When a Bi atom occupying an Y lattice site (8-fold site) in hexagonal Y<sub>5</sub>Ge<sub>3</sub> [P6<sub>3</sub>/mcm] (1-in-20 replacement) is calculated with GGA-PBEsol, the density of states within about 0.4 eV of the Fermi level is 0.662 states/eV per atom.

We ran r2SCAN+rVV10 on an As atom occupying a S lattice site (next to 1 Hf and 2 Ti) in monoclinic HfTi<sub>2</sub>SnS<sub>8</sub> [C2/m] (1-in-32 replacement) and found that its density of states within about 0.4 eV of the Fermi level is 0.210 states/eV per atom.